DFT results

the reaction ScCp2Cl* → ScCp2* + Cl* on Al/Sc-terminated Al3Sc(111) was studied in RPBE//rev-vdW-DF2 (remark: this method puts whole depositions too far uphill), where its ΔrE for separately adsorbed species equals 0.45 eV.
Within r2SCAN+rVV10//rev-vdW-DF2, the elementary step CH3CHCH2* + * → CH3CHCH* + H* on RuAl(100) with Al termination (remark: not checked against measurements) is found to have a ΔrE for separately adsorbed species of 0.52 eV.
Within optB88-vdW//r2SCAN+rVV10, the reaction MoO2Cl2 → MoO2Cl* + Cl* at a full inhibitor layer of thiophene (bound by thiophene → C4H3S* + ½ H2; 3.9 per nm²) on bare TiN(100) surface (simulation cell cross-section 1.78 nm²) (remark: not checked against measurements; its electronic state is in doubt; other bonds change too) is found to have an energy change of reaction from isolated reactants to adsorbed products of -1.86 eV.
Within r2SCAN+rVV10, the reaction HfCp(NMe2)3 → C11H22HfN3* + H* (by C-H scission; HfCp(NMe2)3 = (cyclopentadienyl)tris(dimethylamido)hafnium) at a full inhibitor layer of pyrrole (bound by pyrrole → C4H4N* + ½ H2; 4.7 per nm²), less one molecule per cell, on W(110) (clean surface) (simulation cell cross-section 1.48 nm²) (remark: not checked against measurements; a product has no bond to the surface, and might desorb) is found to have an energy change of reaction from isolated reactants to adsorbed products of -0.45 eV.
the loss of one H atom from adsorbed OCHNCHO to the Cu(111) surface, leaving OCHNCO* and H* was studied in rev-vdW-DF2 (remark: not checked against measurements), where its ΔrE for separately adsorbed species equals 0.93 eV.
the elementary step SiH2I2* + * → SiHI2* + H* on NbSi2(10-12) with Si termination was studied in r2SCAN+rVV10//rev-vdW-DF2 (remark: not checked against measurements; an adsorbate has partly split), where its ΔrE for separately adsorbed species equals -0.16 eV.
the reaction SiH3CH3* → SiH2CH3* + H* on Sc/Si-terminated ScSi(010) (axes c < a < b) was studied in optB88-vdW//rev-vdW-DF2 (remark: not checked against measurements; the program warned about an electronic state), where its ΔrE for separately adsorbed species equals -0.23 eV.
the reaction CH2OH* → HCHO* + H* on Ir(211) was studied in RPBE//rev-vdW-DF2 (remark: not checked against measurements), where its ΔrE for separately adsorbed species equals -0.49 eV.
Within RPBE//rev-vdW-DF2, the dissociation of CHOH* into HCO* and H* on Si-terminated hexagonal MoSi2(10-11) (remark: not checked against measurements) is found to have a ΔrE for separately adsorbed species of -0.36 eV.
the surface reaction CH3C(CH)CH2_ads → CH2C(CH)CH2_ads + H_ads on IrAl(110), Al/Ir termination was studied in RPBE//rev-vdW-DF2 (remark: not checked against measurements), where its ΔrE for separately adsorbed species equals 0.59 eV.
Within r2SCAN+rVV10//rev-vdW-DF2, the reaction CNH2* → CNH* + H* on Si-terminated HfSi(210) (axes b < c < a) (remark: not checked against measurements) is found to have a ΔrE for separately adsorbed species of 0.25 eV.
Within HSE06-D3(BJ)//r2SCAN+rVV10, the reaction Mg(C5H5)2(g) + H* → MgC5H5* + C5H6(g) (exchange with a surface group; the molecule's C atom bonds to the surface group's H atom, and the rest of the molecule stays on the surface) at a surface Al atom on AlN(0001):H (H adatoms at 0.75 per surface atom, 1.00 nm² cell) (remark: not checked against measurements; other bonds change too; the product isn't quite the equation's) is found to have a reaction energy ΔE, separated reactants → separated products of 0.83 eV and a desorption energy E_des (gaseous product) of 3.94 eV.
Within ωB97M-V//r2SCAN+rVV10, the reaction O-H* + ZnCl2 → O-ZnCl* + HCl (first ligand exchange) on hydroxylated β-Ga2O3(010) with 5.8 terminal and 5.8 bridging OH/nm² (periodic surface cell, 1.37 nm²) (remark: not checked against measurements) is found to have a reaction energy ΔE, separated reactants → separated products of -0.90 eV, an energy change from separated reactants to products still adsorbed on the surface of -1.28 eV and a desorption energy E_des (gaseous product) of 0.38 eV.
the elementary step SiClF3* + * → SiF3* + Cl* on NiSi2(111) with Si termination was studied in r2SCAN+rVV10//rev-vdW-DF2 (remark: not checked against measurements), where its ΔrE for separately adsorbed species equals -0.90 eV.
the breakup of surface-bound SiHF3 into surface-bound SiF3 and H fragments on (021)-oriented, Si-terminated C49 TiSi2 (crystal axes chosen so that a < c < b) was studied in rev-vdW-DF2 (remark: not checked against measurements), where its ΔrE for separately adsorbed species equals -0.76 eV.
Within rev-vdW-DF2 on r2SCAN+rVV10 geometries, the reaction B-N + HF → B-F + H-N of one molecule with one B-N bond in a-SiBCN containing 8 at.% H (Si28B24N54C8H10 cell) (at one 1.45 Å bond picked for a low transition state and for a low product, with the attacked B bonded to 3 N, and the leaving N to 1 H and 2 B at angles of 104° and 118° to the bond) (remark: the same calculation in r2SCAN+rVV10 missed its lab check on reaction energies; the glass is a bond-switching model; this glass's gap and easiest reactions may be those of defects; the attacked bond doesn't fully break) is found to have a ΔEr with respect to the isolated gas molecule and the empty glass host (exothermic if < 0) of -2.54 eV.